crystal & case & functional & remark & result \\
\hline
freestanding (101)-oriented HfO2 thin film 8 cation layers thick, cut from the ferroelectric orthorhombic Pca2_1 phase & polar axis [001], adsorbed species: NH2⁻ (positive face) and H⁺ (negative face), 1 each per 36 Å² & HSE06 on r²SCAN+rVV10 geometries & not checked against measurements; sensitive to the arrangement of H; the k-mesh can miss a band edge & IE (positive polar face) 6.90 eV; ionization potential (IP) of the negative polar face 6.46 eV; E_vac − E_CBM at the positive polar face 1.87 eV; E_ea (negatively polarised face) 1.44 eV; theoretical band-gap energy (counting any surface states) 5.0 eV \\
freestanding ZrO2 membrane with (-111) faces and 3 cation layers, derived from the monoclinic P21/c polymorph & F substituted for O at 2 F per O, 4 O replaced per 44 Å² on each face & HSE06 on r²SCAN+rVV10 geometries & this method missed its lab check; the k-mesh can miss a band edge & ionization energy from the bulk VBM averaged over both surfaces 10.57 eV \\
antipolar Pbca Hf0.5Zr0.5O2 (201) slab in vacuum (5 cation layers) & hkl relative to a 10.0 Å × 5.2 Å × 5.1 Å cell, alternating Hf and Zr cation planes, unpassivated & one-shot HSE06 on r²SCAN+rVV10 orbitals and geometries & not checked against measurements; it may have no barrier to the lower form; only metastable; the k-mesh can miss a band edge & ionisation energy on the higher-vacuum-level side 7.05 eV; IP (surface with the lower vacuum level) 6.72 eV; electron affinity (E_vac − E_C), higher-E_vac face 2.23 eV; EA (lower-vacuum-level face) 1.89 eV; theoretical band-gap energy (counting any surface states) 4.8 eV \\
freestanding (100)-oriented HfO2 thin film 6 cation layers thick, cut from the ferroelectric orthorhombic Pca2_1 phase & polar c direction, nothing adsorbed, each 51 Å² 1×2 cell with 1 O vacancy and 2 La in place of Hf, La in the second cation plane from the top & one-shot HSE06 on r²SCAN+rVV10 orbitals and geometries & not checked against measurements; includes a move of the O vacancy to the surface; the k-mesh can miss a band edge & ionisation energy at the face closer to the dopants 8.38 eV; IP (far surface) 8.45 eV; electron affinity (EA) at the face closest to the dopants 3.01 eV; χ (surface far from the dopants) 3.08 eV; theoretical band-gap energy (counting any surface states) 5.4 eV \\
free-standing TiO2 in the rutile structure (P42/mnm, (101) slab, thickness = 6 cation layers) & -2% in-plane biaxial strain, unpassivated & one-shot HSE06 on r²SCAN+rVV10 orbitals and geometries & this method missed its lab check; the k-mesh can miss a band edge & ionization energy from the bulk VBM averaged over both surfaces 7.66 eV \\
slab model of the tetragonal HfO2 (101) surface (P42/nmc, free-standing, 6 cation layers) & indexed on a 3.6 × 3.6 × 5.2 Å cell, bare, doped with 1 Ti for Hf per 45 Å² cell, dopants in the outermost cation layer & one-shot HSE06 on r²SCAN+rVV10 orbitals and geometries & not checked against measurements; includes the doped film's leaving its phase; the k-mesh can miss a band edge & ionisation energy at the face closer to the dopants 8.03 eV; IP (far surface) 5.61 eV; electron affinity (EA) at the face closest to the dopants 4.16 eV; χ (surface far from the dopants) 1.74 eV; theoretical band-gap energy (counting any surface states) 3.9 eV \\